Calculated properties

compound; system; method; remark; result
low-density amorphous InGaZnO4 (5.53 g/cm³); O atom (bonded to 2 In and 1 Zn at 1.93 to 2.11 Å), quenched sample no. 3, free of defects; r2SCAN; "such values missed their lab check; a learned potential made the glass"; "C_Q (e²qQ/h) of ¹⁷O 5.22 MHz; EFG asymmetry parameter η 0.38"
In2O3 in the amorphous state; "O atom (bonded to 4 In; to 5 In without the defect; 2.97 Å from the defect) at an O vacancy (charge +2; the missing O was bonded to 3 In; nearest metals In at 2.1 Å, In at 2.5 Å, In at 3.3 Å, In at 3.4 Å and In at 3.5 Å)"; r2SCAN; "such values missed their lab check; a learned potential made the glass; includes a lasting rearrangement of the glass"; "C_Q (e²qQ/h) of ¹⁷O 2.17 MHz; EFG asymmetry parameter η 0.66"
amorphous InGaZnO_x (In/Ga/Zn molar ratio 2/1/2); "O atom (bonded to 3 In; 2.91 Å from the defect) at an O vacancy holding one H (charge -1; as H on metal; the missing O was bonded to 3 In and 1 Ga; nearest metals Ga at 1.6 Å, In at 2.2 Å, In at 2.4 Å, In at 2.5 Å and Ga at 3.4 Å)"; r2SCAN; "such values missed their lab check; a learned potential made the glass; the structure isn't a minimum in HSE06; it may ionize in a larger cell; metals trap two of the electrons, and in HSE06 such forms are almost never as stable as charge +1"; "C_Q (e²qQ/h) of ¹⁷O 6.02 MHz; EFG asymmetry parameter η 0.14"
amorphous InGaZnO_x (In/Ga/Zn molar ratio 5/1/3); "O atom (bonded to 2 In, 1 Ga and 1 Zn; 2.78 Å from the defect) at interstitial H (charge -1; as H on metal; nearest metals In at 1.9 Å, In at 2.1 Å, Ga at 2.2 Å, Zn at 3.0 Å and Zn at 3.1 Å)"; HSE06 on r2SCAN geometries; "such values missed their lab check; a learned potential made the glass; usually not the lowest form at this charge"; C_Q (e²qQ/h) of ¹⁷O 2.53 MHz
amorphous In-Ga-Zn oxide (In:Ga:Zn = 4:2:3); O atom (bonded to 3 In and 1 Zn at 2.06 to 2.20 Å), defect-free, quenched sample 1; r2SCAN; "such values missed their lab check; a learned potential made the glass"; "C_Q (e²qQ/h) of ¹⁷O 1.92 MHz; EFG asymmetry parameter η 0.41"
amorphous In-Ga oxide (In:Ga = 1:1); "O atom (bonded to 3 In and 1 Ga; 2.59 Å from the defect) at an O vacancy holding two H (charge +2; as one H on metal and a hydroxyl; the missing O was bonded to 2 In and 1 Ga; nearest metals Ga at 1.9 Å, In at 2.3 Å, In at 2.3 Å, Ga at 3.6 Å and In at 3.7 Å)"; LAK on r2SCAN geometries; "such values missed their lab check; a learned potential made the glass"; C_Q (e²qQ/h) of ¹⁷O -1.91 MHz
indium zinc oxide (amorphous, 1 In per 5 Zn); "O atom (bonded to 4 Zn; 3.00 Å from the defect) (the lower in coupling of 2 such) at interstitial H (charge -1; as a hydroxyl; nearest metals Zn at 2.3 Å, Zn at 2.3 Å, In at 2.5 Å, Zn at 2.6 Å and Zn at 2.6 Å)"; HSE06 on r2SCAN geometries; "such values missed their lab check; a learned potential made the glass; it may ionize in a larger cell; metals trap two of the electrons, and in HSE06 such forms are almost never as stable as charge +1; includes a lasting rearrangement of the glass"; C_Q (e²qQ/h) of ¹⁷O -0.60 MHz
amorphous InGaZnO_x (In/Ga/Zn molar ratio 4/1/1); "O atom (bonded to 4 In; 2.63 Å from the defect) at an O vacancy (charge +2; the missing O was bonded to 3 In and 1 Zn; nearest metals Zn at 2.1 Å, In at 2.4 Å, In at 2.7 Å, In at 2.8 Å and Ga at 3.2 Å)"; r2SCAN; "such values missed their lab check; a learned potential made the glass; includes a lasting rearrangement of the glass"; "C_Q (e²qQ/h) of ¹⁷O -2.78 MHz; EFG asymmetry parameter η 0.73"
amorphous InGaZnO_x (In/Ga/Zn molar ratio 1/2/1); "O atom (bonded to 2 In, 1 Ga and 1 Zn; 2.72 Å from the defect) at an O vacancy holding one H (charge -1; as H on metal; the missing O was bonded to 3 In and 1 Ga; nearest metals Ga at 2.3 Å, In at 2.3 Å, In at 2.4 Å, In at 2.5 Å and Zn at 3.1 Å)"; HSE06 on r2SCAN geometries; "such values missed their lab check; a learned potential made the glass; it may ionize in a larger cell; metals trap two of the electrons, and in HSE06 such forms are almost never as stable as charge +1; includes a lasting rearrangement of the glass"; C_Q (e²qQ/h) of ¹⁷O 1.86 MHz
indium gallium oxide (amorphous, 3 In per 1 Ga); "O atom (bonded to 3 In; 2.54 Å from the defect) at interstitial H (charge +1; as a hydroxyl; nearest metals In at 2.6 Å, In at 2.7 Å, In at 2.8 Å, Ga at 2.9 Å and In at 3.5 Å)"; LAK on r2SCAN geometries; "such values missed their lab check; a learned potential made the glass"; C_Q (e²qQ/h) of ¹⁷O 5.08 MHz
amorphous InGaZnO_x (In/Ga/Zn molar ratio 2/1/1); "O atom (bonded to 1 Ga and 2 Zn; 2.87 Å from the defect) at an O vacancy holding one H (charge -1; as H on metal; the missing O was bonded to 3 In and 1 Zn; nearest metals Zn at 1.9 Å, In at 2.2 Å, In at 2.2 Å, In at 2.8 Å and Zn at 3.5 Å)"; HSE06 on r2SCAN geometries; "such values missed their lab check; a learned potential made the glass; it may ionize in a larger cell; metals trap two of the electrons, and in HSE06 such forms are almost never as stable as charge +1"; C_Q (e²qQ/h) of ¹⁷O -5.18 MHz
amorphous In-Zn oxide (In:Zn = 1:2); "O atom (bonded to 1 In and 3 Zn; to 2 In and 2 Zn without the defect; 1.89 Å from the defect) at an O vacancy holding one H (charge -1; as H on metal; the missing O was bonded to 2 In and 2 Zn; nearest metals Zn at 1.9 Å, Zn at 2.0 Å, In at 2.2 Å, In at 2.4 Å and Zn at 3.3 Å)"; LAK on r2SCAN geometries; "such values missed their lab check; a learned potential made the glass; it may ionize in a larger cell; metals trap two of the electrons, and in HSE06 such forms are almost never as stable as charge +1; the sign means little, as η is near 1"; C_Q (e²qQ/h) of ¹⁷O 3.23 MHz
amorphous InGaZnO_x (In/Ga/Zn molar ratio 1/3/6); "O atom (bonded to 1 Ga and 2 Zn; to 1 In, 1 Ga and 2 Zn without the defect; 3.74 Å from the defect) at interstitial H (charge -1; as a hydroxyl; nearest metals Ga at 2.4 Å, Zn at 2.6 Å, In at 2.7 Å, In at 2.7 Å and Zn at 3.0 Å)"; HSE06 on r2SCAN geometries; "such values missed their lab check; a learned potential made the glass; metals trap two of the electrons, and in HSE06 such forms are almost never as stable as charge +1"; C_Q (e²qQ/h) of ¹⁷O 5.37 MHz
Ga2O3 in the amorphous state; O atom (bonded to 3 Ga at 1.79 to 1.90 Å), quenched sample no. 1, free of defects; HSE06 on r2SCAN geometries; "such values missed their lab check; a learned potential made the glass"; C_Q (e²qQ/h) of ¹⁷O 5.54 MHz